At the r2SCAN+U level, TiNb3O6 [R-3] shows a r2SCAN+U phonon thermal conductivity in the a direction at 300 K from Boltzmann transport theory of 11.60 W m⁻¹ K⁻¹, a r2SCAN+U phonon thermal conductivity in the b direction at 300 K from the Boltzmann transport equation of 11.60 W m⁻¹ K⁻¹, a κph ∥ c (300 K, BTE, r2SCAN with Hubbard U) of 13.65 W m⁻¹ K⁻¹, a largest principal value of the r2SCAN+U BTE lattice thermal conductivity tensor at 300 K of 13.65 W m⁻¹ K⁻¹, a Λ50 (r2SCAN+U phonon BTE, 300 K) of 110.8 nm and an orientation-averaged κph at 300 K with all elements monoisotopic (Boltzmann transport, r2SCAN with a Hubbard U correction) of 12.30 W m⁻¹ K⁻¹. At the r2SCAN+U level, MnTeO3 [Pnma] (remark: without scattering by spins) shows a r2SCAN+U phonon thermal conductivity in the a direction at 300 K from Boltzmann transport theory of 2.27 W m⁻¹ K⁻¹, a r2SCAN+U phonon thermal conductivity in the b direction at 300 K from the Boltzmann transport equation of 2.78 W m⁻¹ K⁻¹, a κph ∥ c (300 K, BTE, r2SCAN with Hubbard U) of 2.06 W m⁻¹ K⁻¹, a largest principal value of the r2SCAN+U BTE lattice thermal conductivity tensor at 300 K of 2.78 W m⁻¹ K⁻¹ and an orientation-averaged κph at 300 K with all elements monoisotopic (Boltzmann transport, r2SCAN with a Hubbard U correction) of 2.39 W m⁻¹ K⁻¹.